{"formula": "thermal ALD of Al3Ti on Al-terminated Al3Ti(110) from Ti(N(CH3)2)2Cl2, then AlH(CH3)2", "case": "doses: 10 Pa for 2 s then 100 Pa for 10 s, with 5 s purges", "xc": "a mean-field microkinetic model on r2SCAN+rVV10//rev-vdW-DF2 (worse than guessing on published processes)", "remark": "this model missed its lab check; growth from the precursor alone may be false; the model has no sink for the precursor's carbon, so any that stays limits growth; saturation is unsure, as dense layers rebuild the surface; the cycles deposit an excess of the co-reactant's metal, with solid AlN favoured; the co-reactant alone keeps depositing its own metal", "net per-cycle Ti growth at 300 °C [atoms/nm²]": 0.00}